DFT results

According to hybrid DFT (HSE06), oxygen vacancy near the a-SiO2/a-InGaZnO4 interface (distance from interface 2 into the amorphous SiO2: 1.5 Å) (remark: one site in one model; one charge is only metastable; includes a wider rearrangement of the stack; the carrier is trapped on other atoms nearby; an unsure charge correction; this method missed its lab check) has an Et − Ev (+2/0), a-InGaZnO4 of 4.08 eV.
At the TASK level, oxygen interstitial close to the amorphous HfO2/amorphous InGaZnO4 interface (0.7 Å into the amorphous InGaZnO4 layer from interface #2, charge-+1 geometry bonded to 1 Hf + 1 In + 1 O, charge--2 geometry bonded to 2 Hf + 1 In) (remark: one site in one model; a metastable level in HSE06; the glass itself may hold the carrier; the same calculation in HSE06 missed its lab check) shows an Et − Ev (0/-1), a-InGaZnO4 of 1.88 eV.